## ordered Ga$_{0.375}$Al$_{0.625}$N [P3m1], P3m1 ordered phase, 38% dissimilar pairs
WC results
remark: doubtful: it includes the strain energy of another functional's geometry
ΔE$_{f}$: -1.10 eV/atom

## LiMnNbO$_{4}$ [P4$_{3}$22]
PBEsol+U results
magnetic moment per atom: 0.71 μB/atom